Calculated properties

compound & space group & functional & density of electronic states at ε$_{F}$ [per eV per atom] \\
\hline
orthorhombic Bi$_{2}$HfF$_{11}$ & Ibam, No. 72 & r2SCAN & 0.22 \\
orthorhombic SrCuAs$_{2}$ & Cmcm, No. 63 & r2SCAN & 0.28 \\
tetragonal Y$_{5}$Ni$_{2}$Si & I4/mcm, No. 140 & r2SCAN & 0.87 \\
orthorhombic HoZn$_{2}$ & Imma, No. 74 & r2SCAN & 0.51 \\
cubic Y$_{12}$Co$_{6}$Ga & Im$\bar{3}$, No. 204 & r2SCAN & 0.71 \\
orthorhombic Fe$_{3}$Pt$_{2}$ & Fdd2, No. 43 & r2SCAN & 0.46 \\
rhombohedral NaZrS$_{2}$ & R$\bar{3}$m, No. 166 & r2SCAN & 0.37 \\
tetragonal CaYGa$_{4}$ & I$\bar{4}$m2, No. 119 & r2SCAN & 0.47 \\
monoclinic Zr$_{2}$Mo$_{3}$Si$_{4}$ & P2$_{1}$/c, No. 14 & r2SCAN & 0.60 \\
tetragonal YbGa$_{4}$ & I4/mmm, No. 139 & r2SCAN & 0.26 \\
orthorhombic Sr$_{2}$Rh & Pnma, No. 62 & r2SCAN & 0.59 \\
orthorhombic Mo$_{2}$CrGa & Ama2, No. 40 & r2SCAN & 0.57 \\
YNi3ZnB & P6/mmm, no. 191 & r2SCAN & 0.37 \\
Hf3Zr3FeAl2 & P-62m & r2SCAN & 0.98 \\
tetragonal TiPd$_{6}$Ag & P4/mmm, No. 123 & r2SCAN & 0.83 \\
monoclinic Ba$_{5}$Ga$_{2}$Bi$_{5}$ & C2/m, No. 12 & r²SCAN+rVV10 & 0.43 \\